Calculations on the Te_Si defect in diamond cubic Si [Fd-3m, no. 227] (spin state with total moment 1 μB for defect charge +1 and 0 μB for defect charge 0) with HISS (remark: such values missed their lab check) yield a Franck–Condon relaxation energy in charge state +1 after a vertical transition from charge state 0 of 0.01 eV, an electron–phonon coupling strength (Huang–Rhys factor) in charge state +1, from the geometry of charge state 0 of 0.38, an effective vibrational energy ħΩ of the charge +1 state along the +1/0 configuration coordinate of 38 meV, a Franck–Condon relaxation energy in charge state 0 after a vertical transition from charge state +1 of 0.01 eV, an electron–phonon coupling strength (Huang–Rhys factor) in charge state 0, from the geometry of charge state +1 of 0.37 and an effective vibrational energy ħΩ of the charge 0 state along the +1/0 configuration coordinate of 36 meV.
With HISS, we obtain for Si on N's site next to a vacancy of N in beta-Si3N4 [P63/m] (on the N site with 3 Si neighbours at a mean 1.74 Å and the N site with 3 Si neighbours at a mean 1.74 Å, net spin 0 μB at charge -2 and 1 μB at charge -3) (remark: such values missed their lab check) a Franck–Condon relaxation energy in charge state -2 after a vertical transition from charge state -3 of 0.83 eV, an electron–phonon coupling strength (Huang–Rhys factor) in charge state -2, from the geometry of charge state -3 of 15, an effective vibrational energy ħΩ of the charge -2 state along the -2/-3 configuration coordinate of 46 meV, a Franck–Condon relaxation energy in charge state -3 after a vertical transition from charge state -2 of 0.78 eV, an electron–phonon coupling strength (Huang–Rhys factor) in charge state -3, from the geometry of charge state -2 of 14 and an effective vibrational energy ħΩ of the charge -3 state along the -2/-3 configuration coordinate of 45 meV.